Calculated properties

| crystal | space group | functional | shear modulus [GPa] | Young's modulus [GPa] |
|---|---|---|---|---|
| iridium tin antimonide Ir3Sn2Sb | P-62m, hexagonal | DFT (r2SCAN) | 70 | 184 |
| radium uranium oxide Ra2U3O11 | Cm, monoclinic | r2SCAN+U | 28 | 74 |
| Li16Cu3Ag4AuSb8 | P-4m2 | r2SCAN+rVV10 | 30 | 77 |
| double perovskite MnNiTl2O6 | - | r2SCAN+U | 77 | 203 |
| chromium molybdenum oxide CrMoO4 | Cmmm, orthorhombic | DFT (r2SCAN) | 124 | 318 |
| cesium gallium bismuth antimonide CsGaBi2Sb2 | Pnma, orthorhombic | r2SCAN+rVV10 | 16 | 40 |
| half-Heusler IrNbGe | - | DFT (r2SCAN) | 84 | 222 |
| erbium copper oxide ErCuO2 | P63/mmc, hexagonal | r2SCAN+U | 38 | 104 |
| calcium neodymium oxide Ca4NdO5 | C2/m, monoclinic | DFT (r2SCAN) | 79 | 195 |
| molybdenum aluminum carbide Mo3AlC | Cmcm, orthorhombic | DFT (r2SCAN) | 100 | 261 |
| scandium titanium nitride Sc7Ti4N12 | C2/m, monoclinic | DFT (r2SCAN) | 166 | 395 |
| strontium iridium oxide SrIr2O6 | C2/m, monoclinic | DFT (r2SCAN) | 41 | 109 |
| lead titanium vanadium oxide Pb4Ti3VO12 | I4mm, tetragonal | DFT (r2SCAN) | 45 | 113 |
| Bi2MnTiO6 | P21 | DFT (r2SCAN) | 33 | 83 |
| Ag4Ni2Te2O9 | Cm, monoclinic | r2SCAN+U | 21 | 56 |
| InF2 | Fm-3m | r2SCAN+rVV10 | 20 | 57 |
| TaHfLaCa3O9 | P21/c, monoclinic | DFT (r2SCAN) | 72 | 186 |
| NaC6 | Pmmm | DFT (r2SCAN) | 83 | 202 |
| Pb2Mn3Se3Br4 | C2/m | r2SCAN+U+rVV10 | 20 | 51 |
| lutetium bismuth molybdenum oxide Lu7BiMo4O24 | P2, monoclinic | r2SCAN+U | 77 | 201 |
| Ti2Hf3SiO12 | I41/a, tetragonal | DFT (r2SCAN) | 40 | 112 |
| In2CdGeN4 | Pc, monoclinic | DFT (r2SCAN) | 63 | 166 |
| barium zinc arsenide Ba2ZnAs2 | Ibam, orthorhombic | DFT (r2SCAN) | 22 | 55 |
| potassium copper selenide KCu2Se2 | I4/mmm, tetragonal | r2SCAN+rVV10 | 17 | 46 |
| potassium iron aluminum oxide K2FeAlO4 | I-4, tetragonal | r2SCAN+U | 29 | 75 |
| CrHfSbO6 | P42nm | r2SCAN+U | 110 | 282 |
| AlMgSiAs3 | C2221, orthorhombic | DFT (r2SCAN) | 37 | 93 |
| platinum thallium selenide Pt3Tl2Se2 | R-3m, rhombohedral | DFT (r2SCAN) | 13.2 | 35 |
| iron rhodium oxide FeRhO3 | R3c, rhombohedral | r2SCAN+U | 83 | 223 |
| lithium titanium nitride LiTi6N7 | R-3, rhombohedral | DFT (r2SCAN) | 200 | 480 |
| intermetallic VReOs6 | P-6m2, hexagonal | DFT-PBEsol | 236 | 591 |
| zirconium beryllium selenide Zr3Be4Se | P-6m2, hexagonal | DFT (r2SCAN) | 90 | 215 |